An O atom (neighbours Zn at 1.91 Å (which has 3 O), Zn at 2.06 Å (4 O), In at 2.11 Å (6 O), In at 2.17 Å (6 O); 3.09 Å from the defect) at an O vacancy with one H 2.8 Å away (charge 0; as H on metal; the missing O was bonded to 1 Ga and 3 Zn; the metals nearest to the vacant site are Zn at 1.9 Å, In at 2.2 Å, Zn at 2.6 Å, Zn at 2.7 Å and Zn at 3.1 Å) in non-crystalline InGaZnO4 formed by cooling at 3 kelvin per picosecond was studied in r2SCAN meta-GGA (remark: not checked against measurements; a learned potential made the glass; it may ionize in a larger cell; this form is never the stable one in HSE06), where its isotropic ¹⁷O hyperfine constant a_iso equals -49.0 MHz, its smallest-magnitude ¹⁷O A-tensor principal component equals -42.1 MHz, its ¹⁷O hyperfine coupling A_yy (intermediate-magnitude principal value) equals -42.3 MHz and its principal ¹⁷O hyperfine coupling constant of largest magnitude equals -62.7 MHz.